formula & space group & method & min. optical phonon freq. at Γ (imag. as negative) [1/cm] \\
\hline
HgBe3Te4 & Amm2 & LDA+SOC & 29.34 \\